First-principles data

| formula | space group | case | theory | remark | result |
|---|---|---|---|---|---|
| Si(100)-(2×1), with one F on each dimer atom | - | reacted pyridine (inserted into a surface Si-Si bond), coverage 0.85 per nm² | r2SCAN on r2SCAN+rVV10 geometries | other products may be lower | adsorption-induced vacuum level shift ΔE_vac (relative to the surface without adsorbate) -0.77 eV |
| the gas-phase dissociation TaHCl2 → TaCl2 + H | - | - | PBE0-D3(BJ)//ωB97X-D3(BJ) | not checked against measurements; a ground state's spin is unsure | dissociation energy at 0 K 2.97 eV |
| α-cristobalite SiO2(101) surface with a single-silanol density of 4.9 nm⁻² | - | reaction Hf-O-H* + Ti(OMe)4 → Hf-O-Ti(OMe)3* + MeOH (next cycle's ligand exchange; following O-H* + HfCl4 → O-HfCl3* + HCl and then O-HfCl3* + H2O → O-HfCl2(OH)* + HCl and then O-HfCl2(OH)* + H2O → O-HfCl(OH)2* + HCl and then O-HfCl(OH)2* + H2O → O-Hf(OH)3* + HCl; the grafted Hf is bonded to one O and one OH of the surface), 1.63 nm² cell | HSE06-D3(BJ)//r2SCAN+rVV10 | r2SCAN+rVV10 missed its lab check on barriers | Ea (relative to the adsorbed state) 0.85 eV; ΔETS with reactants at infinite separation as reference -1.15 eV; energy barrier of the reverse surface reaction, from adsorbed products 0.76 eV; energetic span δE, max(Ej − Ei) with state j after state i, desorption included 1.10 eV |
| ruthenium | P6_3/mmc | 1/3⟨11-20⟩(0001) edge dislocation, Burgers vector 1/3⟨11-20⟩, line along ⟨1-100⟩, glide plane (0001), dipole array with cores 23 Å apart | RPBE on PBEsol geometries | not checked against measurements | E/L (core + elastic) 1.912 eV/Å |
| ring-C6 adsorbed on Si-terminated NiSi2(111) | - | ring-C6: a ring of bare carbon atoms | rev-vdW-DF2 | the surface itself rearranges | d(C_ads–Si_surf), shortest 1.87 Å; d(C_ads–Ni_surf), shortest 2.20 Å; largest C-C bond length inside the adsorbate 1.49 Å |
| non-crystalline HfO2 with 6.7 surface OH groups per square nanometer | - | reaction O-H* + Ru(EtCp)2 → O-Ru(EtCp)* + EtCpH (Ru(EtCp)2 = bis(ethylcyclopentadienyl)ruthenium) at a full inhibitor layer of acetic acid (bound by AcOH + OH* → C2H3O2* + H2O; 6.7 per nm²), less one molecule per cell,, 1.19 nm² cell, gas at 10 Pa | transition-state theory on HSE06-D3(BJ)//r2SCAN+rVV10 | not checked against measurements; a surface atom is drawn up, over an unknown barrier; an unconfirmed saddle; one patch of a glass that a learned potential made; with estimated vibrations | Arrhenius activation energy of the surface reaction starting from the adsorbed state at 250 °C 2.86 eV; log10 k_fwd (k_fwd in s⁻¹, adsorbed reactant) at 250 °C -15.0; log10 of the reaction probability per surface collision at 250 °C -27.6 |
| hydrogen-passivated Si0.5Ge0.5(100)-2×1 surface (one H on each dimer atom) | - | C atom (in CH3; bonded to 3 H, and to Si of the surface; one of 2 alike) of reacted InMe3 (split into CH3In (on Ge) and 2 × CH3 (on Si)), coverage 0.82 per nm² | PBEsol ΔSCF on r2SCAN+rVV10 geometries | its lab check passed, but had no case like this; one random arrangement of the alloy; other products may be lower | C 1s core ionization energy (relative to the vacuum level of the surface with no adsorbate, calibrated using one experimental peak) 289.01 eV |
| bare α-Al2O3 (0001) substrate | - | O atom (in C2H7OSi; bonded to H and Si, and to Al of the surface) of reacted SiMe3(OH) (split into C2H7OSi (on Al and O) and CH3 (on Al)), coverage 0.73 per nm² | HSE06 ΔSCF on r2SCAN+rVV10 geometries | its lab check passed, but had no case like this; other products may be lower | O 1s core ionization energy (relative to the vacuum level of the surface with no adsorbate, calibrated using one experimental peak) 539.18 eV; O 1s binding energy shift relative to the substrate peak 3.94 eV |